Simulation summary

Crystal, Symmetry, System, Method, Remark, Result
K4InCl5, I4/m, -, LDA (VWN), -, calculated VBM–CBM gap 3.19 eV
Ru6GeSi5, Pmmm, "neutral Si vacancy (site 1 of 3), 24-atom cell", TASK, -, DOS within ~0.4 eV of E_F 0.276 states/eV per atom
Sc2SnAs, R-3m, "neutral Sc-on-Sn antisite (Sc_{Sn}), 28-site supercell, all Δμ = 0 relative to the elemental phases", r2SCAN meta-GGA, -, formation energy 2.12 eV
Co3CuAl2, P4mm, "(110) face, 7.9 Å slab", r2SCAN+rVV10, -, DOS within ~0.2 eV of E_F 0.661 states/eV per atom; spin polarization around the Fermi energy -52.92 %; max. atomic spin moment m_s 1.836 μ_B
Mg3Rh2NiIn3, P-62m, "(10-10) face, 6.5 Å slab", GAM, -, DOS within ~0.2 eV of E_F 0.501 states/eV per atom
Mg2LaCo9, R-3m, -, GGA-PBEsol, -, DOS within ~0.4 eV of E_F 1.245 states/eV per atom; spin polarization around the Fermi energy -63.36 %; max. atomic spin moment m_s 1.488 μ_B
GaScInN3, Cc, -, B1WC, doubtful: it includes the strain energy of another functional's geometry, mixing energy relative to GaIn2N3 and GaSc2N3 in the Imm2 structure -6.784 meV per atom
Na2PdSe2, Cmc2_1, "(100) face, 3.7 Å slab", DFT-LDA, -, valence band maximum below the vacuum level 4.31 eV